Calculated properties

## reaction SiCH3* + H* → CH4* + Si* on Sc/Si-terminated ScSi(010) (axes c < a < b)
harmonic transition-state theory on r2SCAN+rVV10//rev-vdW-DF2 results
remark: the same calculation in rev-vdW-DF2 missed its lab check on barriers; only an estimate, as no saddle converged
log10 of the forward rate constant in site⁻¹ s⁻¹ at 200 °C and unit coverages: 1.9
log10 of the forward rate constant in site⁻¹ s⁻¹ at 300 °C and unit coverages: 3.9
log10 of the forward rate constant in site⁻¹ s⁻¹ at 400 °C and unit coverages: 5.4
log10(k_rev/s⁻¹) at 300 °C, per site at unit coverages: -0.5

## amorphous In-Zn oxide (In:Zn = 1:1), 19 O atoms (those within 4 Å of the defect) at an O vacancy with one H 3.4 Å away (charge -1; as H on metal; the missing O was bonded to 3 In and 1 Zn; the metals nearest to the vacant site are Zn at 1.6 Å, In at 1.9 Å, In at 1.9 Å, In at 2.8 Å and In at 3.4 Å)
r²SCAN results
remark: not checked against measurements; a learned potential made the glass; it may ionize in a larger cell; metals trap two of the electrons, and in HSE06 such forms are almost never as stable as charge +1; without the cell's charged background, about 0.2 eV higher per unit of positive charge
initial-state ⟨EB(defect) − EB(no defect)⟩ for the O 1s level of the same atoms: -0.01 eV

## the first intermediate in the aqueous cleavage of the Ge-Ge bond of Ge(OGeH3)3-GeH3 (a cluster model of germanium under its native oxide) by HF2⁻, 3 further explicit waters, etchant at 1 mol/L, associative path; at this point: adduct
ωB97M-V/SMD//B3LYP-D4 results
Ge–Ge(leaving group) Wiberg bond index: 0.90
IAO charge on the central Ge atom: 1.33 e
IAO partial charge of the leaving germanium atom: 0.24 e
Wiberg bond order of the new Ge–F bond: 0.36

## hydroxylated α-cristobalite SiO₂(101) with 4.9 single silanols per nm², reaction O-VOCl2* + H2O → O-VCl2(OH)2* (addition across a double bond; following O-H* + VOCl3 → O-VOCl2* + HCl; the grafted V is bonded to one O of the surface), lateral cell area of 1.63 nm²
RPBE//r2SCAN+rVV10 results
remark: not checked against measurements
reactant adsorption energy (negative if bound): -0.40 eV
energy of the product relative to the separated reactants: 0.94 eV
reaction energy ΔE, separated reactants → product, at the most favorable site found: 0.81 eV